Computed values

AgGa4P3Se2 (space group R-3m, rhombohedral) | r²SCAN+rVV10 | net moment 0.00 μB per atom
Cs3Ba2Mg3I13 (space group P6_3/m, hexagonal) | r2SCAN | volume 48.6 Å³ per atom
Fe3GaAs2 (space group R-3m, rhombohedral) | r2SCAN | shear modulus 40 GPa | Young's modulus 107 GPa
CuAl2SbO6 (space group C2/m, monoclinic) | r²SCAN+rVV10 | calculated band gap 1.11 eV
LaCu5Si (space group P3, trigonal) | r2SCAN | net moment 0.00 μB per atom
TaReB (space group P-62m, hexagonal) | r2SCAN | energy of formation -0.61 eV per atom
FeHf2ZrN5 (space group Pbam, orthorhombic) | r2SCAN | largest atomic moment 2.93 μB | magnetisation 0.00 T | size of the spin polarisation at Fermi level 0.00 % | lead of parallel spins over the best other order -8 meV per magnetic atom
NaSrBiO4 (space group P4_122, tetragonal), (001) surface, different surface termination | r2SCAN (remark: may be polar) | surface energy 0.73 J/m²
Y2ZrN2S2 (space group P2_1/c, monoclinic) | r²SCAN+rVV10 | calculated least direct gap 1.31 eV
IrO(O2)F (space group Immm, orthorhombic) | r²SCAN+rVV10 | energy of formation -0.69 eV per atom
YZn4Ge2 (space group P-3m1, trigonal) | r2SCAN | net moment 0.00 μB per atom
Ta2ON2 (space group R-3m, rhombohedral) | r2SCAN | density 11.47 g/cm³ | energy above competing phases 314 meV/atom | cohesive energy 7.20 eV/atom | states at Fermi level 0.36 per eV per atom